Computed values

crystal & space group & system & method & remark & effective mass of electrons [mₑ] & measured \\
\hline
KInBr3 & R3 & - & r²SCAN & - & 0.48 & - \\
Bi2Si2O7 & Fd-3m & - & r²SCAN & - & 0.38 & - \\
ordered Mg0.5Zn0.5Se & P3m1 & uniaxial [0001] strain of +4.5%, laterally clamped & PBEsol & - & 0.12 & - \\
CIN & R3m & P = 1 GPa & rVV10 & - & 0.89 & - \\
CaGeS2O8 & R-3m & - & PBEsol & - & 0.56 & - \\
C10H18Br2N4S2Sn & P-1 & +1.2% uniaxial strain parallel to [010] & r²SCAN+rVV10 & doubtful: the cells may differ in a second way, such as a distortion that only some of them made, so their differences needn't come from the stated change & 2.45 & - \\
C22H14N2 & P2_1/c & P = 1 GPa & LDA & - & 1.40 & - \\
NaLiTiTeO6 & R3 & - & WC & doubtful & 1.11 & - \\
alpha-mercuric sulfide & - & P = 1.5 GPa & r²SCAN+D3(BJ) & - & 0.54 & HgS (sphalerite, F-43m) at ambient pressure: electron mass 0.045 m_e \\
NaGeBiTe3 & P3m1 & +2% uniaxial strain along [0001] & SCAN & - & 0.18 & - \\
orthorhombic distrontium germanide & - & - & PBEsol & - & 0.15 & - \\
SrPbMo2O8 & I-4 & same cell size and shape as CaPbMo2O8 & HSE06 & - & 1.52 & - \\
CuAgSbO3 & Pc & - & PBEsol & - & 1.68 & - \\
Li6PO5F & F-43m & - & PBEsol & - & 0.65 & - \\
ordered W0.5Mo0.5O3 & P3m1 & P3m1 ordering, 67% unlike pairs & v2-sregTM & - & 1.01 & - \\
NaLiZnTe2 & P3m1 & biaxial ε_∥ = -1.5%, (0001) plane & HSE06 & - & 0.15 & - \\